Computed values

When Li substituting for Ag (13-fold site) in Pd2Ag7 [P-62m] (1 in 21) is calculated with r2SCAN, the density of states within about 0.4 eV of the Fermi level is 0.277 states/eV per atom.

We ran HSE06 on tetragonal La4YSe5 [#139] (remark: doubtful: it includes the strain energy of another functional's geometry) and found that its formation energy is -2.14 eV per atom.

When Cl substituting for S (site 6 of 7) in MgCd2Zn4S7 [Cm] (1 in 14) is calculated with AK13, the calculated widest gap near the Fermi level is 2.642 eV and the calculated gap between filled and empty levels is 0.000 eV.

When the (010) surface of Pd2AsTe [P21/c] (9.7 Å film) is calculated with AM05, the calculated band gap is 0.00 eV.